Computed values

Ta(CH3)Br4···Al(CH3)2Br product complex formed by gas-phase ligand exchange between TaBr5 and Al(CH3)3, singlet; ωB97X-D3(BJ); interatomic distance R(Ta-Br) for the bond cleaved during the reaction 2.74 Å; Mayer bond order for the tantalum–bromine bond that undergoes cleavage in the reaction 0.54; interatomic distance R(Al-C) for the bond cleaved during the reaction 5.26 Å; Mayer bond order for the aluminum–carbon bond that undergoes cleavage in the reaction 0.00; tantalum–carbon distance for the bond that the reaction forms 2.13 Å; MBO of the Ta–C bond that forms in the reaction 1.18
tetragonal (P42/nmc) ZrO2 with Si on 12.5% of the cation sites, with the dopants filling adjacent cation planes in turn, normal to the polar phase's c axis, stress-free, Zr28Si4O64 cell; r²SCAN+rVV10 (remark: not checked against measurements); shortest pseudocubic lattice parameter 5.011 Å; length of the middle pseudocubic axis 5.040 Å; longest cell edge in the pseudocubic setting 5.228 Å
amorphous phase of In-Ga-Zn-O with 2:3:1 cation stoichiometry, O atom (bonded to 1 In and 2 Ga at 1.84 to 2.18 Å) (the higher in coupling of 2 such), defect-free, quenched sample 2; HSE06 on r²SCAN geometries (remark: such values missed their lab check; a learned potential made the glass); ¹⁷O quadrupolar coupling constant C_Q 5.45 MHz
an O vacancy near the interface of amorphous HfO2 on amorphous In3GaZn2O8, 1.2 Å into the amorphous In3GaZn2O8 from interface 1, total charge 0, reaction: the O vacancy + H2 → 2 H on its cations; HISS (remark: one path at one site in one model; not checked against measurements); relative energy of the initial state (zero: separated neutral site and H2 gas molecule) 0.33 eV; saddle-point energy relative to the neutral site and H2 at infinite separation 1.32 eV; final-state energy relative to the isolated neutral site and gas-phase H2 -0.34 eV
reaction RuCp2(g) + 9 O2(g) → Ru(s) + 8 CO2(g) + 2 CO(g) + 5 H2(g); RPBE//rev-vdW-DF2 (remark: this method missed its lab check, putting depositions too far uphill); reaction energy from total electronic energies -33.90 eV; ΔG_rxn (200 °C, each gas at 1 bar) -37.56 eV; ΔG_rxn (300 °C, each gas at 1 bar) -38.18 eV; ΔG_rxn (400 °C, each gas at 1 bar) -38.81 eV
methylated a-SiO2 slab modeling SiOCH, bearing 2.8 Si-CH3 groups and 1.4 OH groups per nm², reaction Ru(tmm)(CO)3 → Ru(tmm)(CO)2* + CO (Ru(tmm)(CO)3 = tricarbonyl(trimethylenemethane)ruthenium) at a full inhibitor layer of octylphosphonic acid (bound by OctPO3H2 + OH* → PC8H18O3* + H2O; 0.7 per nm²), 1.45 nm² cell, gas at 10 Pa; transition-state theory on rev-vdW-DF2//r²SCAN+rVV10 (remark: not checked against measurements; a spectator ligand has slipped on or left its metal; from a constrained structure, not a true saddle; one patch of a glass that a learned potential made; the constraint may raise the top; the slab may have a lower form; the true top may be higher; with estimated vibrations); log10(r_net / s⁻¹) per site at 150 °C, competing reactions neglected -24.9; log10(r_net / s⁻¹) per site at 250 °C, competing reactions neglected -20.2; log10(r_net / s⁻¹) per site at 350 °C, competing reactions neglected -17.1
amorphous In-Ga-Zn oxide (In:Ga:Zn = 2:1:3), Zn atom (bonded to 4 O at 1.91 to 2.00 Å), defect-free, quenched sample 1; r²SCAN with semicore states (remark: such values missed their lab check; a learned potential made the glass); nuclear quadrupole coupling constant C_Q of ⁶⁷Zn -9.8 MHz
aqueous conversion of [Ca(C6H4O2)(H2O)6] (capped octahedral, singlet, ligand bound by 1 phenolic O) to [Ca(C6H4O2)(H2O)5] (capped trigonal prismatic, singlet, ligand bound by 2 phenolic O), balanced by liquid water; ligand, in any protonation state: catecholate; ωB97M-V/SMD//B3LYP-D4 with no outer waters (remark: not checked against measurements); standard Gibbs free energy change at 25 °C 2.9 kJ/mol
dissociative ionization of gaseous WCl5(NH2) to WCl5⁺ + NH2 + 2e⁻ by electron impact; r²SCAN-D4//ωB97X-D3(BJ) (remark: not checked against measurements); 0 K thermochemical limit for the reaction 10.72 eV
polar orthorhombic ZrO2 with Ge substituting for 6.25% of the cations, (111) film at -2% biaxial strain, one quasi-random Zr30Ge2O64 cell, single domain, axis 1 the long one and 3 along the polarization as counted from fluorite; LDA (remark: not checked against measurements); e33 piezoelectric coefficient -3.10 C m⁻²; e31 piezoelectric coefficient -1.89 C m⁻²; e32 piezoelectric coefficient -2.85 C m⁻²; e15 piezoelectric coefficient -0.26 C m⁻²; e24 piezoelectric coefficient 1.07 C m⁻²
antiparallel bilayer of HfSe2 with its upper layer shifted 1/6 of the cell's long diagonal from AbC CbA stacking, at +4% biaxial strain, sites lettered from the bottom, anions in capitals, AbC AcB is at 1/3; r²SCAN+rVV10 (remark: not checked against measurements); E_tot − E_tot(AbC AcB stacking) 43.35 meV per unit cell; vertical distance between the nearest atomic planes of adjacent layers 3.517 Å; ΔV (top vacuum − bottom vacuum) 8.0 mV
Σ3 (11-1)/(-1-15)[1-10] asymmetric tilt grain boundary of CsCl-structured NiAl; LAK + Landauer transport (remark: the same calculation in r2SCAN missed its lab check on pure metals' clean boundaries); area-normalized resistance 0.552 fΩ m²; mean probability of electron backscattering into the (11-1) grain for incidence from that grain 39.0 %; mean probability of electron backscattering into the (-1-15) grain for incidence from that grain 33.6 %; area-normalised Landauer conductance, G/A 0.6575 ×10¹⁵ S/m²
water-solvated [Fe(C2H6O7P2)(H2O)4] complex, octahedral, quintet, ligand bound by 2 phosphoryl O, protonated at alcohol O and phosphoryl O ×2; ligand, in any protonation state: 1-hydroxyethane-1,1-diphosphonate; ωB97M-V/SMD//B3LYP-D4 with no outer waters; q_IAO(Fe) 1.42 e; intrinsic atomic orbital charge on the 1-hydroxyethane-1,1-diphosphonate ligand -1.61 e; IAO charge per coordinated H2O (avg.) 0.05 e; charge of the most positive hydrogen atom in the intrinsic atomic orbital basis 0.436 e; net spin population (α − β) on Fe 3.79
unsupported 6-cation-layer HfO2 (010) slab cleaved from the antipolar Pbca phase, indexed on a 10.0 × 5.2 × 5.0 Å cell, at -3% biaxial strain, bare; r²SCAN+rVV10 (remark: not checked against measurements); surface formation energy (mean of both faces, relative to the equally strained crystal) 2.34 J/m2; total energy minus that of the strain-free bulk P21/c structure 678.9 meV per cation; E_bulk(parent crystal, same strain) − E_bulk(monoclinic P21/c, unstrained) 102.4 meV per cation; magnitude of the vacuum-level offset between the two faces 0.00 eV
yttrium palladium silicide (YPd2Si2) in #139; r²SCAN+SOC + Boltzmann transport (remark: the same calculation in r2SCAN missed its lab check); ρa(673 K), phonon-limited 50.6 μΩ cm; phonon-limited electrical resistivity along c at 673 K 21.7 μΩ cm; ρph,avg at 673 K (average over directions) 35.1 μΩ cm
bare W(110), reaction [C5H14NSi]* + Hf(OiPr)4 → OiPr* + [C5H14NSi]Hf(OiPr)3* (Hf(OiPr)4 = tetraisopropoxohafnium) at a full inhibitor layer of (dimethylamino)trimethylsilane (bound by SiMe3(NMe2) → SiC5H14N* + ½ H2; 2.0 per nm²), 1.48 nm² cell, gas at 10 Pa; transition-state theory on rev-vdW-DF2//r²SCAN+rVV10 (remark: not checked against measurements; the product can fall back, so it assumes a further step that takes 1 s; with estimated vibrations); log10(r_net / s⁻¹) per site at 150 °C, competing reactions neglected -26.6; log10(r_net / s⁻¹) per site at 250 °C, competing reactions neglected -22.9; log10(r_net / s⁻¹) per site at 350 °C, competing reactions neglected -21.9